Calculated properties

According to DLPNO-CCSD(T)/CBS//B3LYP-D4 plus ωB97M-V/SMD solvation, aq. H2O2 oxidation of GeH2F-SiH3 (Ge-Si bond, SiGe cluster model) (alternative path (not the lowest found) via multi-step oxidation, 3 extra explicit waters, 1 M etchant) (remark: this method missed its lab check; ωB97M-V's barriers for Ge and SiGe are far above those from measured etch rates) has a largest free energy barrier at 25 °C measured from the reactants or any preceding minimum of 118.5 kJ mol⁻¹.
According to PBE0-D3(BJ)/SMD//B3LYP-D4, the aqueous cleavage of the Si-C bond of Si(OSiH3)2(OH)-CH3 (a cluster model of a low-k organosilicate) by water (helped by NH3) (3 further explicit waters, etchant at 1 mol/L, associative path) (remark: this method missed its lab check) has a largest free energy barrier at 25 °C measured from the reactants or any preceding minimum of 159.2 kJ mol⁻¹ and a log10 of the reaction rate per bond in 1/s from the Eyring equation at 25 °C with 1 M etchant of -15.1.
According to r2SCAN-D4/SMD//B3LYP-D4, the aqueous cleavage of the Si-H bond of Si-H at a corner of a ten-atom cage cut from silicon and capped with H, as on a (111) face (a cluster model of silicon) by HF2⁻ with NH4⁺ (3 additional explicit water molecules, 1 M preassociated etchant, alternative associative pathway, not the lowest path found) (remark: this method missed its lab check) has a largest free energy barrier at 25 °C measured from the reactants or any preceding minimum of 113.0 kJ mol⁻¹.
According to DLPNO-CCSD(T)/CBS//B3LYP-D4 plus ωB97M-V/SMD solvation, the aqueous cleavage of the Si-H bond of SiH(NH2)2-H (a cluster model of hydrogen-rich nitride or polysilazane) by HF (3 further explicit waters, etchant at 1 mol/L, associative path) (remark: this method missed its lab check; probably overstates the barrier, as another protonated group would leave first) has a largest free energy barrier at 25 °C measured from the reactants or any preceding minimum of 90.0 kJ mol⁻¹ and a log10 of the reaction rate per bond in 1/s from the Eyring equation at 25 °C with 1 M etchant of -3.0.
At the ωB97M-V/SMD//B3LYP-D4 level, the acidic hydrolysis of the Si-Si bond of Si(SiH3)3-SiH3 (Si cluster model) by H3O⁺(aq) (plus 3 explicit H2O, etchant conc. 1 M, proceeding directly with no adduct on a path other than the lowest found) (remark: this method missed its lab check; probably too high, as the hydronium must stay beside the bond) shows a largest free energy barrier at 25 °C measured from the reactants or any preceding minimum of 215.9 kJ mol⁻¹.
According to r2SCAN-D4/SMD//B3LYP-D4, the H3O⁺-assisted aqueous reaction of H3PO4 with the low-k SiOCH model cluster Si(OSiH3)(CH3)2-OSiH3 that breaks the Si–O bond (with 3 extra water molecules treated explicitly, 1 mol L⁻¹ preassembled etchant, via an associative pathway) (remark: this method missed its lab check) has a largest free energy barrier at 25 °C measured from the reactants or any preceding minimum of 87.2 kJ mol⁻¹ and a log10(k_Eyring/s⁻¹) per bond at 25 °C with 1 mol/L pre-associated etchant of -2.5.
At the r2SCAN-D4/SMD//B3LYP-D4 level, Ge-Si bond breaking by HF2⁻(aq) in SiGe modeled as a GeH2(SiH3)-SiH3 cluster (explicit solvation by 4 extra waters, 1 molar etchant, direct channel, not via an adduct) (remark: this method missed its lab check; ωB97M-V's barriers for Ge and SiGe are far above those from measured etch rates) shows a largest free energy barrier at 25 °C measured from the reactants or any preceding minimum of 152.5 kJ mol⁻¹ and a log10 of the reaction rate per bond in 1/s from the Eyring equation at 25 °C with 1 M etchant of -13.9.
At the r2SCAN-D4/SMD//B3LYP-D4 level, the aqueous cleavage of the Ge-Ge bond of Ge(OH)-Ge at a corner of a ten-atom cage cut from germanium and capped with H, as on a (111) face (a cluster model of germanium) by F⁻ (3 further explicit waters, etchant at 1 mol/L, direct path with no adduct) (remark: this method missed its lab check; ωB97M-V's barriers for Ge and SiGe are far above those from measured etch rates) shows a largest free energy barrier at 25 °C measured from the reactants or any preceding minimum of 121.7 kJ mol⁻¹ and a log10 of the reaction rate per bond in 1/s from the Eyring equation at 25 °C with 1 M etchant of -8.5.